Calculated properties

compound & case & method & average Cu–N(amino) bond distance [Å] & average Cu–OH₂ bond length [Å] & number of hydrogen bonds accepted from the solute by outer-shell water molecules & number of solute–outer water hydrogen bonds with the solute as acceptor \\
\hline
[Cu(C3H6NO2)(H2O)] in water & linear, singlet, ligand bound by 1 amine N; ligand, in any protonation state: β-alaninate & B3LYP-D4/C-PCM with 12 explicit outer waters & 1.925 & 1.918 & 4 & 4 \\